Calculated properties

When La6Sb2Se3S (C2) is calculated with PET-OMat-S (machine-learned potential), the formation energy from the elements is -1.8 eV/atom.
We ran r²SCAN on LiSnBr3 (P2_1/m) and found that its formation energy from the elements is -1.3 eV/atom.